1. CoWP in Pnma, (111) face, nonmagnetic calculation: r2SCAN meta-GGA workfunction 4.6 eV
2. L12 Fe3Pt in Pm-3m: r2SCAN meta-GGA ΔE_f -0.2 eV/atom
3. Hf15Sr16PoO48 in P-1: r²SCAN0 average volume per atom 14 Å³/atom
4. AlNiLi2 in F-43m: r2SCAN meta-GGA average volume per atom 13 Å³/atom
5. MnSmSi2 in Cmcm: r2SCAN meta-GGA shear modulus μ 70 GPa, Young's modulus 167 GPa
6. MnCuO2 in C2/m: HSE06 hybrid DFT calculated VBM–CBM gap 2.0 eV
7. Ir4Na5O12 in P-1: r2SCAN meta-GGA average volume per atom 12 Å³/atom
8. Be5Te4Se in I-4: HSEsol calculated E_g^dir 3.15 eV, theoretical density 5.07 g/cm³, energy relative to competing phases 16 meV per atom
9. Sn5Pd6 in C2/c: r2SCAN meta-GGA theoretical density 9.56 g/cm³, energy relative to competing phases 26 meV per atom, cohesive energy of the solid 4.20 eV/atom, DOS(E_F) 0.48 per eV per atom
10. Cd2Rh2Lu in I4/mmm: r2SCAN meta-GGA shear modulus μ 44 GPa, Young's modulus 116 GPa
11. AlGa2Ti3 in P4/mmm: r2SCAN meta-GGA magnetization M 0.0 Bohr magnetons per atom
12. CoNiTe4 in P2/m: r2SCAN meta-GGA largest atomic magnetic moment 0.95 Bohr magnetons, J_s 0.05 T, magnitude of the spin polarisation P at the Fermi energy 24 %, energy of the lowest non-ferromagnetic order relative to the ferromagnetic state 6 meV per magnetic atom
13. Ca3CdZnAs2Se2 in R3m: r²SCAN+rVV10 ΔE_f -1.4 eV/atom
14. Ti3NaO2N2 in R-3m: r2SCAN meta-GGA ΔE_f -2.3 eV/atom
15. TiDy10Si9O34 in Cm, (001) face: r2SCAN meta-GGA (remark: may be polar) specific surface energy 1.5 J m⁻²
16. Zn3V4Li in C2/m: r2SCAN meta-GGA ΔE_f 0.0 eV/atom
17. CuCoGe2 in P21: r2SCAN meta-GGA average volume per atom 13 Å³/atom
18. Cu2PtGa in P4/mmm: r²SCAN+rVV10 ΔE_f -0.3 eV/atom
19. Sr3NaSiS3 in Pban: r2SCAN meta-GGA magnetization M 0.0 Bohr magnetons per atom
20. Li4Ca2Cu6As4S13 in I-42m: HSE06 hybrid DFT ΔE_f -0.8 eV/atom
21. InAgSeS in I212121: r²SCANh average volume per atom 26 Å³/atom
22. Pt2CuTe2 in R-3m: r2SCAN meta-GGA theoretical density 11.83 g/cm³, energy relative to competing phases 137 meV per atom, cohesive energy of the solid 4.16 eV/atom, DOS(E_F) 0.32 per eV per atom
23. PbW17V4TaAs in I4mm: r2SCAN meta-GGA average volume per atom 16 Å³/atom
24. Ru2LaCa2O7 in Cmc21: r²SCAN+rVV10 calculated VBM–CBM gap 0.0 eV
25. RuZn5Mg10F32 in Pmmm: r2SCAN meta-GGA ΔE_f -3.3 eV/atom
26. Sc2CuAl3 in R-3m, (0001) surface: r2SCAN meta-GGA specific surface energy 1.7 J m⁻²
27. W2Rb3Si2N8 in P-4m2: r2SCAN meta-GGA average volume per atom 18 Å³/atom
28. zinc-blende AlSb: HSEsol magnetization M 0.0 Bohr magnetons per atom
29. Ga4AuNi in P4/mmm: r2SCAN meta-GGA calculated VBM–CBM gap 0.0 eV
30. InSr4O5 in I4: r2SCAN meta-GGA calculated VBM–CBM gap 0.0 eV
31. Zn3CaAs3 in P63mc, (0001) face: r2SCAN meta-GGA specific surface energy 0.4 J m⁻²
32. Cu2Y2O5 in Pna21: HSE06 hybrid DFT (remark: the magnetic order is undecided) largest atomic magnetic moment 0.71 Bohr magnetons, J_s 0.00 T, energy of the lowest non-ferromagnetic order relative to the ferromagnetic state 0.0 meV per magnetic atom